Computed values

| crystal | space group | system | method | mean atomic volume [Å3/atom] |
|---|---|---|---|---|
| Pb4SnS5 | I4/mmm | - | GGA-PBE | 26.7 |
| ordered BaSe$_{0.5}$S$_{0.5}$ | P4/mmm | (001) in-plane biaxial strain of +1.2% | GGA-PBEsol | 34.4 |